Calculated properties

Compound  Space group  Case  Functional  Remark  Result
indium gallium oxide (amorphous, 1 In per 1 Ga)  -  O atom (bonded to 2 In and 1 Ga; 3.18 Å from the defect) at an O vacancy (charge +2; the missing O was bonded to 1 In and 2 Ga; nearest metals Ga at 1.8 Å, Ga at 2.3 Å, In at 2.5 Å, In at 3.1 Å and In at 3.4 Å)  r²SCAN  not checked against measurements; a learned potential made the glass; without the cell's charged background, about 0.2 eV higher per unit of positive charge; with the core hole its sign may differ  initial-state chemical shift of the O 1s binding energy from its mean in the defect-free film -0.43 eV; O 1s BE shift (initial state only, same atom, defective minus pristine) -0.14 eV
gaseous SnH3(NH2)  -  name: amidotrihydridotin  G0W0@ωB97X-D3(BJ)//ωB97X-D3(BJ)  not checked against measurements  binding energy of occupied level 2, counted from the highest, with levels of like energy grouped 11.9 eV; binding energy of occupied level 3, counted from the highest, with levels of like energy grouped 11.9 eV; binding energy of occupied level 4, counted from the highest, with levels of like energy grouped 12.9 eV; binding energy of occupied level 5, counted from the highest, with levels of like energy grouped 16.2 eV; binding energy of occupied level 6, counted from the highest, with levels of like energy grouped 17.2 eV; binding energy of occupied level 7, counted from the highest, with levels of like energy grouped 26.2 eV
indium zinc oxide (amorphous, 1 In per 3 Zn)  -  O atom (bonded to 1 In and 3 Zn; 3.46 Å from the defect) at an O vacancy (charge +2; the missing O was bonded to 4 Zn; nearest metals Zn at 1.8 Å, Zn at 1.9 Å, Zn at 2.0 Å, Zn at 2.1 Å and Zn at 3.0 Å)  r²SCAN  not checked against measurements; a learned potential made the glass; without the cell's charged background, about 0.2 eV higher per unit of positive charge; with the core hole its sign may differ  initial-state chemical shift of the O 1s binding energy from its mean in the defect-free film 0.81 eV; O 1s BE shift (initial state only, same atom, defective minus pristine) -0.11 eV
Si(110):H with a single H on every topmost Si atom  -  C atom (in C5H3F6O2; bonded to 2 C and O) of reacted hexafluoroacetylacetone (enol) (turned into C5H3F6O2 (with H from the slab, on Si)), θ = 0.80 nm⁻²  r2SCAN on r2SCAN+rVV10 geometries  other products may be lower; less sure, as electrons probably drifted into a level that the hole pulls down  QTAIM charge of C in the presence of the core hole, including the hole's charge -0.53 e; core-hole-induced increase in the adsorbate's Bader electron count (overestimates CT) 0.13
monoclinic zirconium dioxide  P2$_1$/c  C–Ti defect pair (C$_\text{O}$–Ti$_\text{Zr}$), most stable geometry for each charge state  HSE06  not checked against measurements  relaxation volume in charge state -2 with the Fermi level at the valence band maximum 2.2 Å³; relaxation volume ΔV$_{rel}$ of the -2 charge state, Fermi energy at the conduction band edge 3.3 Å³; formation energy shift per percent of tensile biaxial (001) strain, q = -2, at E$_F$ = E$_V$ -83 meV/%; dE^f/dε under [100] uniaxial tension, charge state -2, E$_F$ = E$_V$ -85 meV/%
MgAl$_2$O$_4$ (amorphous)  -  reaction Mg-O + HF → Mg-F + H-O of one molecule with one Mg-O bond, reacting bond 2.12 Å, picked for a low product, attacked Mg CN(O) = 5, leaving O CN = 1 Al + 3 Mg, angles to the bond 83°/88°/128°  r2SCAN+rVV10  a learned potential made the glass; other bonds change too; the molecule falls apart with no barrier; the attacked bond doesn't fully break; includes a lasting rearrangement of the glass  zero-point energy correction to the reaction energy (relative to the free gas and the empty glass) 0.13 eV
thermal ALD of NiSi on Ni/Si-terminated NiSi(111) from Ni(EtCp)2, then SiH3N(CH3)2  -  doses: 10 Pa for 2 s then 100 Pa for 10 s, with 5 s purges  a mean-field microkinetic model on rev-vdW-DF2 (worse than guessing on published processes)  this model missed its lab check; growth from the precursor alone may be false; the model has no sink for the precursor's carbon, so any that stays limits growth; no growth of NiSi, with solid SiC favoured; that may be false, as this functional puts deposition too far uphill  net Ni deposition per ALD cycle at 300 °C 0.00 atoms/nm²; net Si deposition per ALD cycle at 300 °C 0.00 atoms/nm²; net Ni deposition per ALD cycle at 400 °C 0.00 atoms/nm²; net Si deposition per ALD cycle at 400 °C 0.00 atoms/nm²
CdSe  F-43m  in tension along [111], other stresses relaxed  r²SCAN  not checked against measurements  nominal tensile strain at the stress maximum 16.4 %
RhCl3(ads) → RhCl2(ads) + Cl(ads) on Si-terminated RhSi(011), MnP structure with axes b < a < c, at an I precoverage of 8.2 nm⁻²  -  1.58 nm² of surface per periodic cell  harmonic transition-state theory on r2SCAN+rVV10//rev-vdW-DF2  the same calculation in rev-vdW-DF2 missed its lab check on clean surfaces' barriers; the layer rearranges into a higher form than its reference, and a lower one may exist; the saddle has no imaginary mode on a rigid slab; may be too fast, as any rise to the separated fragments isn't counted  log10 of the forward rate constant in s⁻¹ at 200 °C 5.3; log10 of the forward rate constant in s⁻¹ at 300 °C 6.6; log10 of the forward rate constant in s⁻¹ at 400 °C 7.6
aqueous cleavage of the Ti-N bond of Ti(OH)3-NHTi(OH)3 (a cluster model of the oxidised surface of a nitride of Ti) by NH2OH (by its O)  -  microsolvated by 3 extra waters, 1 mol/L etchant, metal binds the entering ligand first  ωB97M-V/SMD//B3LYP-D4  this method missed its lab check; no saddle was found, so a constrained structure stands in for it; includes the metal's uptake of water; the metal may hold too few waters; forms with a further bridge, which can be much lower, were left out  electronic energy of TS2 (Ti-N bond cleavage) relative to the separated reactants -90.3 kJ/mol
wet-etch step in which H$_3$PO$_4$ in water breaks the Hf-O bond of the HfO$_2$ cluster model Hf(OH)$_2$F-OHf(OH)$_3$  -  microsolvated by 3 extra waters, 1 mol/L etchant, metal binds the entering ligand first  B3LYP-D4/C-PCM  this method missed its lab check; the metal has fewer neighbors than in many solids, so may react far more easily than its film; the metal may hold too few waters; ωB97M-V's barriers on metals are below measured ones; forms with a further bridge, which can be much lower, were left out  Gibbs energy change at 25 °C on going from the structure at the foot of the ωB97M-V barrier to the one at its top 36.3 kJ/mol
F interstitial in amorphous In-Ga-O (In:Ga = 1:5)  -  site where it relaxes to a fluoride ion in the -1 charge state, F coordinated to Ga (1.83 Å) and In (2.15 Å), Fermi level at the CBM, relative to ½F$_2$  HISS  a learned potential made the glass; not checked against measurements; one site in one model  ΔE$_f$ (charge -1) -3.90 eV
single O atom inserted into amorphous Ti$_{38}$B$_{25}$N$_{37}$  -  single-cell value without ZPE, topmost saddle of the optimal percolation path, neighbors Ti (1.82 Å), Ti (1.85 Å), Ti (1.91 Å)  RPBE on rescaled r2SCAN geometries  not checked against measurements; a most stable site has a host atom moved to another place, and a lower one may have been missed; for H in metallic glasses such barriers are mostly above the measured ones; a learned potential made the glass  diffusion activation energy E$_D$ 3.59 eV
one In atom on free-standing pristine monolayer 1H-MoS2, at 2% biaxial tension  -  -  RPBE on r2SCAN+rVV10 geometries  not checked against measurements  out-of-plane migration barrier through the layer from the landing site 5.94 eV
V_O–H pair near the SiO$_2$/GaN heterointerface on the polar faces  -  5.8 Å inside the a-SiO$_2$ layer, measured from interface 1 with the Ga-face (0001) of GaN  HSE06  one site in one model; this method missed its lab check  thermodynamic charge transition level ε(+1/-1) referenced to the GaN valence band maximum 3.10 eV
bare Mo(110)  -  band of the C-C stretch of CH bonded to two C, Mo and Pt (mixed with the bend of CH bonded to two C and three Mo; the higher in wavenumber of 2 such; one mode per cell) at the reacting site after the step Pt(MeCp)Me3 → Pt(MeCp)Me2* + Me*, 1.1 nm² cell  rev-vdW-DF2  not checked against measurements; other bonds also changed, which the equation doesn't show; the product may have lower forms  infrared band strength per cell for out-of-plane polarisation 0.3 km/mol
fluorinated rutile GeO2(110), with 5.6 terminal F and 5.6 bridging F per nm²  -  recoil ejection of GeF from the surface, 18.0 eV outward normal kick, whole GeF moiety with shared ligands, anchored by 4 Ge-O, 1 Ge-F and 1 F-Ge bonds, Ge 1.96 Å below the highest atom, 1.07 nm² cell, 0 K, 1 trajectory  r2SCAN molecular dynamics  -  rise in potential energy 101.33 fs into the simulation 12.14 eV
α-cristobalite SiO2(101) with 4.9 single silanols per nm²  -  Mo atom (in C4H13MoN2O; bonded to 2 N and O, and to O of the surface) of the adsorbed product of the step O-Mo(NMe2)3* + H2O → O-Mo(NMe2)2(OH)* + HNMe2 (earlier: Mo(NMe2)4 binds at O-H and loses NMe2 as HNMe2), coverage 0.61 per nm²  r2SCAN+rVV10  not fully relaxed in its magnetic state; the product may have lower forms  d$_{min}$(Mo–N) 1.90 Å; d$_{max}$(Mo–N) 1.91 Å; d_Mo-O 2.00 Å; Mo–O bond length to the surface 1.92 Å; z − z(top heavy atom of the adsorbate-free surface) 1.1 Å
reaction NiCp(NO)* → Ni(NO)* + (Cp)* on Ni-terminated δ-Ni2Si(100) (axes b < a < c) precovered with 7.6 H per nm²  -  lateral cell area: 1.05 nm²  rev-vdW-DF2  the barrier may be too high, as the path starts above the reactants' lowest state; the layer rearranges into a higher form than its reference, and a lower one may exist  TS Ni···C distance (bond cleavage) 2.61 Å; imaginary frequency of the transition state (magnitude, rigid slab) 59 cm^-1; Q$_{ads}$^TS (Bader, net) -1.23 e; zero-point energy contribution to the forward activation barrier -0.07 eV
the aqueous cleavage of the In-N bond of InCl2(H2O)-NHIn(OH)2(H2O) (a cluster model of InN) by F⁻  -  3 further explicit waters, etchant at 1 mol/L, a path on which the metal first binds the new group  LC-ωPBE-D3(BJ)/SMD//B3LYP-D4  this method missed its lab check; the change with temperature is unreliable; the metal has fewer neighbors than in many solids, so may react far more easily than its film; the metal may hold too few waters; ωB97M-V's barriers on metals are below measured ones; forms with a further bridge, which can be much lower, were left out  log₁₀(k$_{TST}$/s⁻¹) per bond (80 °C, [etchant] = 1 M) 1.9
a-InGaZnO (In:Ga:Zn = 3:1:2)  -  O atom (bonded to 3 In and 1 Zn; 3.32 Å from the defect) at interstitial H (charge -1; as H on metal; nearest metals Zn at 1.6 Å, Zn at 1.8 Å, Zn at 3.0 Å, Zn at 3.6 Å and Ga at 3.7 Å)  LAK on r2SCAN geometries  such values missed their lab check; a learned potential made the glass; usually not the lowest form at this charge; includes a lasting rearrangement of the glass  NQCC C_Q for ¹⁷O 2.10 MHz
hafnia  Pca2$_1$  O–O defect pair (O$_\text{i}$–O$_\text{i}$), charge +1, spin 1/2, about C1 symmetry, nucleus: O with 1 O at 1.32 Å and 2 Hf at 2.15 to 2.18 Å, part of the defect and with the most spin  HSE06  this charge is never the stable one; the electron may be partly the host's own  ¹⁷O A-tensor eigenvalue of smallest magnitude 45.3 MHz; ¹⁷O principal hyperfine coupling constant (middle by magnitude) 47.5 MHz; largest-magnitude principal value of the ¹⁷O hyperfine tensor -238 MHz; core contribution to the ¹⁷O Fermi contact term 79.7 MHz
intermediate in the aqueous cleavage of the Si-Cl bond of Si(SiH3)3-Cl (a cluster model of silicon after a halogen's etch) by HF2⁻  -  1 further explicit water, etchant at 1 mol/L, associative path; at this point: adduct  ωB97M-V/SMD//B3LYP-D4  -  Wiberg bond order between the central Si and the leaving Cl 0.25; intrinsic atomic orbital (IAO) charge on the Si center 0.47 e; IAO charge q(Cl) of the leaving atom -0.71 e; new-bond Si–F Wiberg index 0.46
a-SiOC (9 at.% C, H-free, Si$_{42}$C$_{10}$O$_{64}$ supercell)  -  reaction Si-C + CH3OH → Si-OCH3 + H-C of one molecule with one Si-C bond, at one 1.93 Å bond picked as typical, with the attacked Si bonded to 2 O and 2 C, and the leaving C to 4 Si at angles of 109°, 113° and 117° to the bond, before the molecule comes  r2SCAN+rVV10  the glass is a bond-switching model  Bader charge on Si at the site of attack 2.99 e; Bader charge q(C) of the leaving atom -2.75 e
gaseous Mo(NtBu)2Me  -  name: bis(tert-butylimido)(methyl)molybdenum  G0W0@ωB97X-D3(BJ)//ωB97X-D3(BJ)  not checked against measurements  binding energy of occupied level 13, counted from the highest, with levels of like energy grouped 13.0 eV; binding energy of occupied level 14, counted from the highest, with levels of like energy grouped 13.5 eV; binding energy of occupied level 15, counted from the highest, with levels of like energy grouped 13.8 eV; binding energy of occupied level 16, counted from the highest, with levels of like energy grouped 15.0 eV; binding energy of occupied level 17, counted from the highest, with levels of like energy grouped 15.2 eV; binding energy of occupied level 18, counted from the highest, with levels of like energy grouped 15.4 eV
bilayer of WSiGeN4 (N-Ge-N-W-N-Si-N from the bottom) on WSiGeN4 (N-Si-N-W-N-Ge-N from the bottom) in AbBcBbA BcCaCcB stacking  -  stacking written from the bottom layer up, anion sites capitalized  optB86b-vdW  not checked against measurements  vertical distance between the nearest atomic planes of adjacent layers 2.877 Å; potential step ΔV (upper minus lower vacuum) 85.2 mV; rigid-layer shear (C) mode frequency 14.5 cm^-1; rigid-layer LBM frequency 25.6 cm^-1; ΔV (electrostatic potential averaged over atomic sites, top layer − bottom layer) 84.3 mV
Al(CH3)2Cl adsorbed on Al-terminated θ-CuAl2(001) precovered with 2.2 Me-amd per nm²  -  1.83 nm² cell, Me-amd: N,N'-dimethylacetamidinate  r2SCAN+rVV10//rev-vdW-DF2  the same calculation in rev-vdW-DF2 missed its lab check on clean surfaces; the layer rearranges into a lower form than its reference  chemisorption or physisorption energy (negative if bound) -1.69 eV
Zn on one Si site 5.1 Å below the Si-terminated C49-TiSi$_2$(021) surface  -  axes a < c < b  rev-vdW-DF2  this method missed its lab check on pure metals; the real surface would probably be partly covered by its own adatoms  ΔE$_{sub}$ (Zn from Zn(s), Si to Si(s)) 0.53 eV
α-Al2O3  R-3c  Mn on Al's site, charge 0, spin 2, about C1 symmetry, nucleus: O with 3 Al at 1.88 to 2.01 Å and 1 Mn at 1.95 Å, 1.95 Å from the atom with the most spin  r2SCAN on HSE06 geometries  in a test radical the isotropic part was over 25% off the all-electron value  ¹⁷O isotropic hyperfine coupling constant 0.47 MHz; anisotropic ¹⁷O hyperfine coupling constant b (A∥ = a + 2b) 1.71 MHz
2H-aluminum nitride  -  C–Zn defect pair (C$_\text{N}$–Zn$_\text{Al}$), charge -1, spin 1/2, about C3v symmetry, nucleus: N with 4 Al at 1.88 to 1.92 Å, 2.97 Å from the atom with the most spin, mean of 3 alike  PBEsol on HSE06 geometries  -  a$_{iso}$(¹⁴N) 4.88 MHz; ¹⁴N dipolar HFCC A$_{dip}$ (A∥ = A$_{iso}$ + 2A_dip) 2.01 MHz; C$_Q$(¹⁴N) 0.10 MHz; local spin population from Voronoi analysis 0.038 electrons
indium gallium oxide (amorphous, 3 In per 1 Ga)  -  O atom (bonded to 2 In and 1 Ga; 3.97 Å from the defect) at interstitial H (charge -1; as H on metal; nearest metals In at 1.9 Å, In at 1.9 Å, In at 2.4 Å, In at 3.1 Å and In at 3.2 Å)  r²SCAN  not checked against measurements; a learned potential made the glass; usually not the lowest form at this charge; without the cell's charged background, about 0.2 eV higher per unit of positive charge; with the core hole its sign may differ  initial-state chemical shift of the O 1s binding energy from its mean in the defect-free film -0.96 eV; O 1s BE shift (initial state only, same atom, defective minus pristine) -0.08 eV
gaseous Ru(CO)2(tBu-dad)  -  name: dicarbonyl(1,4-di-tert-butyl-1,4-diazabutadiene)ruthenium  G0W0@ωB97X-D3(BJ)//ωB97X-D3(BJ)  not checked against measurements; a ground state's spin is unsure  binding energy of occupied level 37, counted from the highest, with levels of like energy grouped 28.2 eV; binding energy of occupied level 38, counted from the highest, with levels of like energy grouped 34.0 eV